DFT results

When ordered La₂GeS₀.₅Se₀.₅ (Cmmm, no. 65) is calculated with r²SCAN, the density ρ is 5.817 g/cm3 and the average nearest-neighbor distance is 3.051 angstrom. We ran TASK on TeAsI (P3m1) and found that its reciprocal of the direction-averaged inverse hole effective mass is 0.652 m0. We ran mBEEF on Pb₃Cd₂S₃Te₂ (R3m, no. 160) and found that its calculated lowest direct bandgap is 1.220 eV. We ran rSCAN on BaGa₂SnO₆ (P4/mmm, no. 123) (remark: doubtful: it includes the strain energy of another functional's geometry) and found that its heat of formation is -1.81 eV atom⁻¹.